Computed values

InGaZnO4 quenched into the amorphous state at 3 K ps⁻¹, Zn atom (bonded to 4 O at 1.93 to 2.01 Å), defect-free, quenched sample 6 by HSE06 on r²SCAN geometries (remark: such values missed their lab check; a learned potential made the glass) → quadrupole coupling C_Q of ⁶⁷Zn 13.2 MHz
Ru(0001), with a quarter layer of O in hcp hollows (2×2), surface O atom (bonded to 3 Ru, and to Al of the adsorbate; 0.1 Å above the adsorbate-free surface's top heavy atom) beside intact adsorbed AlMeCl2, coverage 0.99 per nm² by r²SCAN on r²SCAN+rVV10 geometries → Bader charge of O (ground state) -1.25 e, Bader charge of O (with the core hole, counting its charge) -0.84 e
an antiparallel bilayer of H-WTe2 on HfS2 in AbC BaB stacking, sites lettered from the bottom, anions in capitals, strained to a common lattice by rev-vdW-DF2 with spin-orbit coupling (remark: not checked against measurements; rough, as the gap is nearly or fully closed) → valence band maximum relative to the vacuum above (at K) -4.668 eV, share of the valence band maximum on layer 1 from the bottom 1 %, share of the valence band maximum on layer 2 from the bottom 99 %, conduction band minimum relative to the vacuum above (at M) -4.904 eV, share of the conduction band minimum on layer 1 from the bottom 99 %, share of the conduction band minimum on layer 2 from the bottom 1 %
indium zinc oxide (amorphous, 5 In per 1 Zn), O atom (bonded to 4 In; 3.64 Å from the defect) at interstitial H (charge -1; as a hydroxyl; nearest metals In at 2.6 Å, In at 3.0 Å, In at 3.0 Å, In at 3.3 Å and In at 3.3 Å) by LAK on r²SCAN geometries (remark: such values missed their lab check; a learned potential made the glass; the structure isn't a minimum in HSE06; it may ionize in a larger cell; metals trap two of the electrons, and in HSE06 such forms are almost never as stable as charge +1; includes a lasting rearrangement of the glass) → quadrupole coupling C_Q of ¹⁷O 0.99 MHz
α-cristobalite SiO2(101) with 4.9 single silanols per nm², band of the O-H stretch of OH bonded to Si (one mode per cell) at the reacting site before the step Y-O-H* + HfCl4 → Y-O-HfCl3* + HCl (earlier: YCp3 binds at O-H and loses Cp as CpH, then H2O replaces the grafted group's Cp with OH, releasing CpH (twice)), 1.6 nm² cell by rev-vdW-DF2 (remark: one OH had gained or lost an atom beforehand, which the equation doesn't show) → mean length of the stretching bonds 0.975 Å
non-crystalline SiC hydrogenated to 42 at.% H (cell formula Si40C44H60), reaction Si-Si + CH3OH → Si-OCH3 + H-Si of one molecule with one Si-Si bond, at one 2.47 Å bond picked as typical, with the attacked Si bonded to 3 C and 1 Si, and the leaving Si to 3 C and 1 Si at angles of 101°, 110° and 119° to the bond, in the product by r²SCAN+rVV10 (remark: the glass is a bond-switching model) → Bader charge of the attacked Si 2.86 e, Bader charge of the leaving Si 2.70 e, Bader charge of the molecule's O -1.40 e, Bader charge of the transferred H -0.68 e
S adsorbed on clean W(110), coverage 3.5 nm⁻², 0.85 nm² cell by r²SCAN+rVV10 → mean Bader charge (added S bonded to 4 W) -0.91 e, mean S-W bond length (added S bonded to 4 W) 2.585 Å
NaCl-type AlN with 16.7% Be and 16.7% Ge substitution on the cation sublattice, stress-free, one quasi-random Al32Be8Ge8N48 cell by DFT (PBEsol) (remark: not checked against measurements) → lattice constant a 4.043 Å